Compound & Space group & System & Functional & Result \\
\hline
RuCoNi & P2$_{1}$/m & - & RPBE & magnetization M 0.56 μ_B/atom \\
(001) Ruddlesden-Popper dibarium stannate surface & I4/mmm & 6.6 Å film & GGA-PBEsol & average nearest-neighbor distance ⟨d$_{NN}$⟩ 2.285 Å; film thickness (nucleus to nucleus) 4.106 Å; minimum distance between any two atoms 2.053 Å \\
Bi$_{2}$Te$_{2}$Se & R$\bar{3}$m & 2D form, 2 layers & r2SCAN+D3(BJ) & IP 5.22 eV \\
Y$_{3}$NiPd$_{2}$Al$_{3}$ & P$\bar{6}$ & - & MACE-MPA-0 (machine-learned potential) & V/N 19.8 A^3/atom \\